CNH adsorbed on Ni/Si-terminated NiSi(010) (axes b < a < c) | rev-vdW-DF2 | shortest adsorbate-to-substrate C–Si bond distance 1.92 angstrom | shortest adsorbate-to-substrate C–Ni bond distance 2.29 angstrom | shortest adsorbate-to-substrate N–Ni bond distance 1.99 angstrom | length of the C–N bond in the adsorbed state 1.33 angstrom | length of the N–H bond in the adsorbed state 1.03 angstrom